First-principles data

| crystal | symmetry | case | theory | heat of solution of Bi [eV] | heat of solution of Bi at saturation [eV] | change of volume by one atom of Bi [Å³] |
|---|---|---|---|---|---|---|
| Hf2Ti2N3 | C2/m | dilute Bi solute | r2SCAN | 5.30 | 5.36 | 11.6 |